Simulation summary

α-Al2O3 in R-3c, Hf on Al's site next to Zn on Al's site, charge -1, spin 1/2, about C1 symmetry, nucleus: Zn with 6 O at 1.91 to 2.25 Å, part of the defect, 2.82 Å from the atom with the most spin / r2SCAN on HSE06 geometries (remark: the isotropic part lacks core polarization) / isotropic ⁶⁷Zn hyperfine coupling a 5.14 MHz / axial ⁶⁷Zn hyperfine coupling b (A∥ = a + 2b) 0.43 MHz
wurtzite GaN in P6_3mc, Mn–Zn defect pair (Mn_Ga–Zn_Ga), charge 0, spin 3/2, about Cs symmetry, nucleus: Zn with 4 N at 2.00 to 2.13 Å, part of the defect, 3.2 Å from the atom with the most spin / DD-PBE0 on HSE06 geometries (remark: the isotropic part lacks core polarization) / isotropic ⁶⁷Zn hyperfine coupling a 3.47 MHz / axial ⁶⁷Zn hyperfine coupling b (A∥ = a + 2b) -0.06 MHz
wurtzite OZn in P6_3mc, Li–vacancy defect pair (Li_Zn–V_Zn), charge -1, spin 1, about C1 symmetry, nucleus: Zn with 4 O at 1.90 to 2.02 Å, 3.92 Å from the atom with the most spin / HSE06 (remark: the isotropic part lacks core polarization) / isotropic ⁶⁷Zn hyperfine coupling a -8.52 MHz / axial ⁶⁷Zn hyperfine coupling b (A∥ = a + 2b) -0.87 MHz
InGaZnO4 in P2/m, Ga on Zn's site next to Li on Zn's site, Ga and Zn ordered in rows, charge +1, spin 1/2, about C1 symmetry, nucleus: Zn with 4 O at 1.96 to 2.04 Å, 2.04 Å from the atom with the most spin / PBEsol on HSE06 geometries (remark: the isotropic part lacks core polarization) / isotropic ⁶⁷Zn hyperfine coupling a -13.9 MHz / axial ⁶⁷Zn hyperfine coupling b (A∥ = a + 2b) -1.56 MHz